First-principles data

hybrid DFT (HSE06) gives a (001)-oriented surface of dihafnium nitride [Pnnm] (6.4 Å thick) a DOS within ~0.2 eV of EF of 0.557 states/eV per atom.
DFT (r2SCAN) predicts that a (001)-oriented surface of Li4O5Se [C2/c] (3.9 Å thick) has an EA of 2.15 eV.
DFT-PBEsol predicts that a neutral Al vacancy (site 2 of 3) in Ga3Al4BN8 [Cm] (32-atom cell, from the pure elements) has a defect formation enthalpy ΔHf of 8.91 eV.
DFT (r2SCAN) gives a neutral In-on-K antisite defect (InK) (site 1 of 2) in BiCl6InK2 [R3] (30 atoms per supercell) a calculated largest spacing between adjacent energy levels near the Fermi level of 2.593 eV and a calculated energy of the lowest unoccupied state relative to the highest occupied state of 2.593 eV.
DFT-PBEsol predicts that the (100) surface of V10Mo [C2/m] (10.6 Å film) has a DOS within ~0.2 eV of EF of 1.387 states/eV per atom.
hybrid DFT (HSE06) predicts that a (010)-oriented surface of PtY6Zn5 [Cmmm] (7.4 Å thick) has a DOS within ~0.2 eV of EF of 0.718 states/eV per atom.
DFT-PBEsol predicts that Cu2SSe2Si [Cmc21] has a formation energy of -0.33 eV per atom.
DFT (r2SCAN) gives a neutral Au-on-Al antisite in V4AuAlC2 [P-6m2] (32-atom cell) an average outward breathing displacement of the defect's nearest neighbours of 0.018 angstrom and a displacement d_max of the most displaced host atom of 0.038 angstrom.